compound	symmetry	case	method	remark	result
C-type La₂O₃	-	point defect Clᵢ	r2SCAN with HSE06 band edges	a lower state may be missing; the guest may have taken a host atom's site; a further charge may be stable	lower end of the stable charge-state range -1 e
hydroxylated monoclinic ZrO₂(1̄11) surface (4.5 bridging OH/nm²)	-	surface Zr atom (bonded to 6 O, and to C of the adsorbate; 1.6 Å below the adsorbate-free surface's top heavy atom) beside intact adsorbed pyrrole, adsorption density 0.75 nm⁻²	HSE06 ΔSCF on r2SCAN+rVV10 geometries	its lab check passed, but had no case like this; its calibration, in a metal, may not carry over; less sure for a transition metal in a compound	Zr 3d5/2 binding energy (referenced to the vacuum level of the adsorbate-free surface, calibrated to one measured line) 185.89 eV
O vacancy with added F near the Al₂O₃/As-terminated GaAs(001) interface	-	a-Al₂O₃, 1.8 Å from interface 1 = upper As-terminated GaAs(001) surface in contact with Al₂O₃	r2SCAN	one site in one model; shallow levels aren't counted; includes a wider rearrangement of the stack; its depth differs with its charge	equilibrium charge state with EF = E_VBM of GaAs 1 e; lowest-energy charge state with the Fermi level at the GaAs CBM -1 e
wurtzite GaN with 4.17% Be and 4.17% Ti on the cation sublattice	-	unstressed, one Ga₄₄Be₂Ti₂N₄₈ SQS, +P to −P along the lowest unconstrained path located, 48 f.u. switched	HSE06 on r2SCAN+rVV10 geometries	not checked against measurements	ferroelectric switching energy barrier 104.6 meV per formula unit
gaseous AsClBr2	-	name: dibromochloroarsine	binary-encounter-Bethe (BEB) theory on Hartree-Fock orbitals with an ωB97M-V threshold	this method missed its lab check	total electron-impact ionization cross section at the peak 14.1 Å²
uncoated rutile-phase GeO₂(110)	-	ordered monolayer of the amine C18H39N (R-NH2 → RNH2*, R = octadecyl), 4.2 molecules/nm², 3 per cell	optB88-vdW on rev-vdW-DF2 geometries	this kind of calculation missed its lab check; sensitive to the slab's thickness; such changes were mostly too negative; not every molecule is bonded to the surface	work function change upon coating (vacuum level shift, no band bending) -2.99 eV
O vacancy with added H near the interface of SiO₂ on the polar faces of GaN	-	a-SiO₂/GaN(0001) Ga-face, interface 1, 1.2 Å into the a-SiO₂	HSE06	one site in one model; the passivant doesn't stay bonded at the defect; includes a wider rearrangement of the stack; this method missed its lab check	thermodynamic charge transition level ε(+3/+1) referenced to the GaN valence band maximum 1.63 eV
N2H4 adsorbed on fluorinated bixbyite In2O3(111), with 3.4 bridging F per nm²	-	coverage 0.56 per nm², intact	rev-vdW-DF2//r2SCAN+rVV10	not checked against measurements	E_ads (negative for stable adsorption) -1.53 eV
a-InGaZnO₄ with 6.9 surface OH sites per nm²	-	band of the rock of CH3 bonded to Al (the higher in wavenumber of 2 such; 2 modes per cell) at the reacting site before the step O-H* + O-AlMe2* → (O)2AlMe* + CH4 (earlier: AlMe3 monomer binds at O-H and loses Me as CH4), slab model with a cell area of 1.2 nm²	PBEsol	not checked against measurements; one small patch, and a learned potential made the glass	integrated IR absorption intensity per cell, polarised along the surface normal 28 km/mol
zinc-blende AsGa	-	point defect Be(Ga), charge -1, atom: Ga with 4 As at 2.45 to 2.47 Å, 3.9 Å from the defect	r2SCAN	-	net Bader charge on Ga in the ground state 0.66 e; shift in the QTAIM atomic charge of Ga from its value in the defect-free crystal -0.01 e
indium gallium oxide (amorphous, 3 In per 1 Ga)	-	O atom (bonded to 4 In; 2.75 Å from the defect) at interstitial H (charge -1; as H on metal; nearest metals In at 1.8 Å, In at 1.9 Å, In at 2.9 Å, In at 3.2 Å and In at 3.3 Å)	LAK on r2SCAN geometries	such values missed their lab check; a learned potential made the glass; usually not the lowest form at this charge	C_Q (e²qQ/h) of ¹⁷O 1.85 MHz
gallium zinc oxide (amorphous, 1 Ga per 1 Zn)	-	Ga atom (bonded to 4 O at 1.82 to 1.88 Å) (the highest in coupling of 3 such), quenched, defect-free, sample ID 4	r2SCAN with semicore states	such values missed their lab check; a learned potential made the glass	gallium-71 quadrupolar coupling C_Q 14.8 MHz
O adsorbed on clean Ir(100), coverage 0.9 nm⁻²	-	in-plane supercell area: 1.18 nm2	r2SCAN+rVV10	-	initial-state mean Bader charge of the surface iridium atoms that go on to bond 1 added O -0.06 e; mean atoms-in-molecules (AIM) Bader charge after the modification for surface Ir having 1 added O in its coordination shell 0.32 e; initial mean bond distance to back-bonded Ir neighbours, intact bonds, for surface Ir that takes up 1 added O 2.673 Å; mean interatomic distance along intact Ir–Ir back bonds in the modified surface, for surface Ir binding 1 added O 2.730 Å
aqueous H₂O₂ with HCl oxidizing the Si-Si bond of the Si native-oxide model cluster SiH(OSiH₃)₂-SiH₃	-	microsolvated by 3 additional waters, 1 M etchant with its components preassociated, oxidation in a single step	ωB97M-V/SMD//B3LYP-D4	this method missed its lab check	ΔGRC relative to isolated reactants (T = 25 °C) 39.5 kJ/mol; GTS − G_reactants (separated reactants) for making 2 Si-O bonds, breaking Si-Si and O-O and transferring 3 H, at 25 °C 117.2 kJ/mol; free energy of the product complex with respect to the isolated reactants at 25 °C -524.5 kJ/mol
cubic AsB	F4̄3m, cubic	point defect Ruᵢ, in the lowest-energy configuration along its migration path	HSE06	not checked against measurements	relaxation volume in charge state 0 15.6 Å^3
the reaction MoH2Cp2* → MoH2(Cp)* + (Cp)* on Mo(111)	-	-	rev-vdW-DF2	this method missed its lab check; the barrier may be far too high, as the path may not begin at the reactant's lowest pose; it probably has a faster way to split; no saddle, as the path falls straight to the products	apparent activation energy along the proposed path, relative to the reactant in the gas phase -3.90 eV
sinoite (N₂OSi₂)	-	point defect Sc(Si), charge 0, spin 1/2, about C1 symmetry, nucleus: Sc with 1 O at 1.87 Å and 4 N at 1.98 to 2.86 Å, part of the defect, 2.19 Å from the atom with the most spin	r2SCAN on HSE06 geometries	not checked against measurements	CQ(⁴⁵Sc) -52.8 MHz
c-BN	-	C(B)–Mg(B) complex, charge -1, spin 1/2, about C1 symmetry, nucleus: Mg with 4 N at 1.82 to 1.84 Å, part of the defect, 2.61 Å from the atom with the most spin	PBEsol on HSE06 geometries	this charge is never the stable one	²⁵Mg quadrupolar coupling constant CQ -4.31 MHz; spin density integrated over the atom's Voronoi cell 0.007 electrons
cassiterite (O₂Sn)	-	point defect Pt(Sn), charge +1, spin 1/2, about D2h symmetry, nucleus: Sn with 6 O at 2.06 to 2.11 Å, 3.73 Å from the atom with the most spin, mean of 4 alike	HSE06	the isotropic part lacks core polarization	principal ¹¹⁹Sn hyperfine coupling constant of smallest magnitude 7.03 MHz; A(¹¹⁹Sn) principal value (middle in magnitude) 7.53 MHz; largest-magnitude principal value of the ¹¹⁹Sn hyperfine tensor 8.01 MHz
amorphous oxide with a metal composition of In:Ga:Zn = 1:3:6	-	11 O atoms (those within 4 Å of the defect) at an O vacancy (charge +2; the missing O was bonded to 4 Zn; nearest metals Zn at 2.4 Å, Zn at 2.8 Å, Zn at 3.0 Å, Zn at 3.1 Å and Ga at 3.6 Å)	r2SCAN	not checked against measurements; a learned potential made the glass; includes a lasting rearrangement of the glass; without the cell's charged background, about 0.2 eV higher per unit of positive charge	initial-state contribution to the mean oxygen 1s binding-energy shift from the same atoms in the absence of the defect 0.16 eV
otherwise clean (112̄0)-oriented GaN surface	-	reaction N2H4(g) + C2H5* → N2H3* + C2H6(g) (exchange with a surface group; the molecule's H atom bonds to the surface group's C atom, and the rest of the molecule stays on the surface) at a surface Ga atom, adjacent N-H group, surface supercell of 1.14 nm²	rev-vdW-DF2//r2SCAN+rVV10	not checked against measurements	E_ads before reaction (negative = bound) -1.93 eV; energy change on going from the separated reactants to the separated products -0.56 eV; reaction energy at the most stable site found, from separated reactants to separated products -1.23 eV; E_rxn with the gaseous product still adsorbed, relative to the separated reactants -0.84 eV; desorption energy of the gas-phase product 0.28 eV
indium gallium oxide (amorphous, 2 In per 1 Ga)	-	In atom (neighbours O at 2.12, 2.14, 2.17, 2.23, 2.23 and 2.43 Å; nearest metal Ga at 3.13 Å; 4.7 Å from the defect) at an O vacancy (charge +1; the missing O was bonded to 2 In and 1 Ga; nearest metals Ga at 1.8 Å, In at 2.1 Å, In at 2.3 Å, In at 3.2 Å and Ga at 3.3 Å)	HSE06 on r2SCAN geometries	a learned potential made the glass; the structure isn't a minimum in HSE06; it may ionize in a larger cell; this form is never the stable one in HSE06	s-orbital spin population in the atom's PAW sphere 0.005 electrons; α minus β p-electron population in the atom's PAW sphere 0.001 electrons; d contribution to the atomic spin moment inside the PAW sphere 0.000 electrons
WSe₂ (2H polytype, P63/mmc) containing 5.0×10²⁰ Cl atoms per cm³ on 1.56% of its Se lattice sites	-	periodically doped bulk layered solid, neutral dopants, cell held at the pristine r2SCAN+rVV10 size and shape, no spin-orbit interaction	r2SCAN on r2SCAN+rVV10 geometries	not checked against measurements	EF − EC (rigid-band approximation, undoped host at the same electron concentration) 0.132 eV; DOS(EF) of the pristine host under equivalent rigid-band electron doping 6e+21 per eV per cm³
defective α-AlF₃(011̄2) surface with one AlF₃ added as an ad-unit	-	ligand transfer F* + Zn(acac)2 → acac* + ZnF(acac), which hands acac to the added Al atom (originally bonded to 5 F), in-plane supercell area: 1.92 nm2	HSE06-D3(BJ)//r2SCAN+rVV10	not checked against measurements; the product has a lower form	energy change of reaction, separated reactants to products after desorption 0.31 eV